Computed values

Task: estimate the r2SCAN molecular dynamics result for the recoil ejection of HfF2 from the surface of a-HfO₂ carrying 6.7 OH nm⁻², 3.3 nm⁻² of which were then replaced by F (outward-normal kick to the whole HfF₂ group incl. shared ligands, 4 Hf-O and 1 F-Hf bonds to the surface, Hf 1.91 Å below the highest atom, 1.19 nm² cell, 0 K, one trajectory, 13.9 eV recoil) (remark: may be off, as the trajectory didn't conserve energy well; a learned potential made the glass).
Answer: gain in potential energy (at 263.28 fs) 9.91 eV

Task: estimate the r2SCAN molecular dynamics result for one impact of a neutral 25 eV Ar atom on Si(111) fully capped with H on top Si sites, 5.2 nm⁻² of which have been exchanged for F (perpendicular impact on a slab at 0 K, lateral offsets of 1.28 Å from F lying 1.6 Å above the uppermost host atom and 1.25 Å from Si lying 0.1 Å below it, depth positive below that atom) (remark: one trajectory, not a mean).
Answer: gain in potential energy (at 32.6 fs) 2.52 eV, gain in potential energy (at 39.9 fs) 5.87 eV, gain in potential energy (at 87.9 fs) 15.56 eV, gain in potential energy (at 227.4 fs) 14.69 eV, gain in potential energy (at 336.9 fs) 15.10 eV and gain in potential energy (at 498.9 fs) 12.91 eV

Task: estimate the r2SCAN molecular dynamics result for the recoil ejection of GeF from the surface of surface obtained by adding 3.1 HF units per nm² to clean Ge(100) with p(2×2) dimer buckling (1.28 nm² cell, 0 K, one simulation of a 6.811 eV kick along the outward normal to the whole GeF unit, which is anchored by 3 Ge-Ge bonds and whose Ge sits 1.66 Å below the top atom).
Answer: gain in potential energy (at 143.8 fs) 4.83 eV, gain in potential energy (at 178.3 fs) 5.17 eV and gain in potential energy (at 215.8 fs) 5.36 eV

Task: estimate the r2SCAN molecular dynamics result for the recoil ejection of InCl from the surface of restructured form of amorphous InGaZnO₄ with OH, subsequently with OH swapped for Cl at 3.4/nm² (1.16 nm² cell, 0 K, one simulation of a 14.02 eV kick along the outward normal to the whole InCl unit, which is anchored by 4 In-O bonds and whose In sits 1.89 Å below the top atom) (remark: a learned potential made the glass).
Answer: gain in potential energy (at 13.3 fs) 1.24 eV, gain in potential energy (at 25.3 fs) 2.30 eV, gain in potential energy (at 40.3 fs) 3.85 eV, gain in potential energy (at 55.3 fs) 5.00 eV, gain in potential energy (at 73.3 fs) 6.16 eV and gain in potential energy (at 95.8 fs) 7.99 eV

Task: estimate the r2SCAN molecular dynamics result for one impact of a neutral 25 eV Kr atom on clean TiN(100) (at normal incidence, trajectory 1.08 Å from the outermost N and 1.12 Å from Ti lying 0.2 Å below the top, 0 K substrate, depths referenced to the uppermost host atom, positive downward, negative above it) (remark: one trajectory, not a mean).
Answer: gain in potential energy (at 1.3 fs) -0.04 eV, gain in potential energy (at 9.8 fs) -0.05 eV, gain in potential energy (at 18.4 fs) 0.15 eV, gain in potential energy (at 27.1 fs) 1.58 eV, gain in potential energy (at 36.4 fs) 7.17 eV and gain in potential energy (at 43.3 fs) 12.11 eV

Task: estimate the r2SCAN molecular dynamics result for the recoil ejection of Mo from the surface of S/Mo(100) at a coverage of 7.6 atoms/nm² (kick along the outward normal to Mo, 9 Mo-Mo and 4 Mo-S bonds to the surface, 1.25 Å below the highest atom, 0.79 nm² cell at 0 K, one trajectory at 8.432 eV recoil).
Answer: gain in potential energy (at 135.08 fs) 6.41 eV, gain in potential energy (at 177.55 fs) 6.92 eV and gain in potential energy (at 237 fs) 7.41 eV

Q: What does r2SCAN molecular dynamics give for the recoil ejection of RuCl from the surface of Cl/Ru(0001) at a coverage of 7.9 atoms/nm² (kick along the outward normal to the group fragment of 1 Ru and 1 Cl as a whole with ligands that it shared with its neighbours, which has 9 Ru-Ru, 2 Ru-Cl and 2 Cl-Ru bonds to the surface and whose Ru lies 2.09 Å below the highest atom, 0.76 nm² cell at 0 K, one trajectory after a recoil of 10.08 eV)?
A: The gain in potential energy (at 129.54 fs) is 5.96 eV, the gain in potential energy (at 154.46 fs) is 6.12 eV, the gain in potential energy (at 183.98 fs) is 7.13 eV, the gain in potential energy (at 218.86 fs) is 7.74 eV and the gain in potential energy (at 263.52 fs) is 7.89 eV.